CuCrTe4 in P2/m, #10 | DFT (PBEsol) | volume 25 Å³/atom